Simulation summary

Formula	lab value	Functional	Calculated band-gap energy [eV]
LN-type TiZnO3	TiZnO3 (R-3): band gap = 3.1 eV	PBEsol+DMFT	4.00